DFT results

[r2SCAN+rVV10] (0001)-oriented As2Te2Se surface (R-3m): ionization energy = 5.1 eV
[r2SCAN+rVV10] SrSn2Sb2 (R-3m), (0001) surface: ionization energy = 3.8 eV
[r²SCAN] (110)-oriented Li2MgCrRe2B6P12 surface (Cmc21), spin-paired calculation: ionization energy = 5.1 eV
[r2SCAN+rVV10] magnesium zinc telluride (MgZnTe2) (P-4m2), (112) facet: ionization energy = 5.8 eV
[r²SCAN] (010)-oriented Cs3Lu2Ge3TaTeO16 surface (Cm): ionization energy = 5.0 eV
[r²SCAN] Cs3Al3OSe4S (P21/c), (100) surface: ionization energy = 4.1 eV
[r²SCAN] calcium metaborate(I), (001) facet: ionization energy = 6.5 eV
[r²SCAN] Sc2SnO4 (Pnma), (100) surface: ionization energy = 5.0 eV
[r2SCAN+U] (010)-oriented ferric niobate surface (Pmmn): ionization energy = 7.6 eV
[r2SCAN+D4] (0001)-oriented Bi2HgSe2S2 surface (R-3m): ionization energy = 6.0 eV
[r²SCAN] thorium tin oxide (Th3SnO8) (P2/c), (21-1) facet: ionization energy = 6.2 eV
[r2SCAN+rVV10] (0001)-oriented VSi2N4 surface (P63/mmc): ionization energy = 5.7 eV
[r2SCAN+U] potassium nickel oxide (K2NiO3) (Cmcm), (221) facet, spin-paired calculation: ionization energy = 2.7 eV
[r²SCAN] Be2GeO4 (Pnma), (210) surface: ionization energy = 7.8 eV
[r²SCAN] Al2Mo3O12 (Pbcn), (100) surface: ionization energy = 8.5 eV
[r²SCAN] (100)-oriented Cs4GaAlSb2Te2 surface (C2): ionization energy = 2.7 eV